Calculated properties

Compound  Symmetry  Functional  Remark  ΔH_mix relative to Ba₄Bi₂O (I4/mmm) and Sr₄Bi₂O (I4/mmm) [meV/atom]
Ba3 Bi2 O1 Sr1  Immm  HSE12+SOC  doubtful: the cell and its end members may not have kept one structure  -16.32